Computed values

r2SCAN gives the La-Cu-Al compound LaCu$_{2}$Al$_{5}$ (space group Immm, no. 71) a field gradient Vzz (La) of 9.04 ×10²¹ V/m², a field gradient's asymmetry (La) of 0.23, a quadrupole coupling size (La) of 45.0 MHz, a highest NQR line (La) of 9.59 MHz, a field gradient Vzz (Cu) of 0.94 ×10²¹ V/m² and a field gradient's asymmetry (Cu) of 0.68. r2SCAN gives yttrium iridium silicide (Y$_{2}$Ir$_{12}$Si$_{7}$) (space group P$\bar{3}$, no. 147) a field gradient Vzz (Y) of -2.17 ×10²¹ V/m² and a field gradient's asymmetry (Y) of 0.00. r2SCAN+rVV10 gives C$_{8}$H$_{5}$BrCl$_{3}$N$_{3}$ (space group P2$_{1}$/m, no. 11) a field gradient Vzz (Br) of 78.4 ×10²¹ V/m², a field gradient's asymmetry (Br) of 0.04, a quadrupole coupling size (Br) of 585 MHz and a highest NQR line (Br) of 293 MHz. r2SCAN+U predicts that Ca$_{2}$CoSbO$_{6}$ (space group P2$_{1}$/m, no. 11) has a field gradient Vzz (Co) of 13.4 ×10²¹ V/m², a field gradient's asymmetry (Co) of 0.02, a quadrupole coupling size (Co) of 136 MHz, a highest NQR line (Co) of 29.1 MHz, a field gradient Vzz (Sb) of 10.9 ×10²¹ V/m² and a field gradient's asymmetry (Sb) of 0.22. r2SCAN predicts that the Ba-Au-Zn compound BaAu$_{2}$Zn$_{9}$ (space group I4$_{1}$/amd, no. 141) has a field gradient Vzz (Ba) of -0.75 ×10²¹ V/m², a field gradient's asymmetry (Ba) of 0.00, a quadrupole coupling size (Ba) of 4.29 MHz and a highest NQR line (Ba) of 2.15 MHz. r2SCAN predicts that the Mo-Fe-Rh compound MoFeRh$_{2}$ (space group I4/mmm, no. 139) has a field gradient Vzz (Rh) of 2.21 ×10²¹ V/m² and a field gradient's asymmetry (Rh) of 0.00. r2SCAN+rVV10 predicts that C10H8Br2CdI2N2 (space group P21/c) has a field gradient Vzz (I) of -21.4 ×10²¹ V/m², a field gradient's asymmetry (I) of 0.14, a quadrupole coupling size (I) of 357 MHz, a highest NQR line (I) of 107 MHz, a field gradient Vzz (Br) of 76.8 ×10²¹ V/m² and a field gradient's asymmetry (Br) of 0.07. r2SCAN gives lanthanum yttrium manganese germanide (LaYMn$_{4}$Ge$_{4}$) (space group P4/mmm, no. 123) a field gradient Vzz (La) of 0.42 ×10²¹ V/m², a field gradient's asymmetry (La) of 0.00, a quadrupole coupling size (La) of 2.07 MHz, a highest NQR line (La) of 0.444 MHz, a field gradient Vzz (Y) of -2.20 ×10²¹ V/m² and a field gradient's asymmetry (Y) of 0.00.